First-principles data

Calculations on InLiO (P4/mmm) with SevenNet-l3i5 (machine-learned potential) yield a bulk modulus of 85 GPa.